First-principles data

- InGaZnO₄ (amorphous, quench rate = 3 K/ps), Zn atom (bonded to 4 O; 3.81 Å from the defect) at an O vacancy holding one H (charge +1; as H on metal; the missing O was bonded to 1 In and 2 Ga; nearest metals Ga at 1.5 Å, Ga at 2.0 Å, In at 2.5 Å, In at 3.2 Å and Ga at 3.6 Å): HSE06 on r2SCAN geometries (remark: such values missed their lab check; a learned potential made the glass; includes a lasting rearrangement of the glass; the sign means little, as η is near 1) ⁶⁷Zn quadrupole coupling constant (C_Q) 22.9 MHz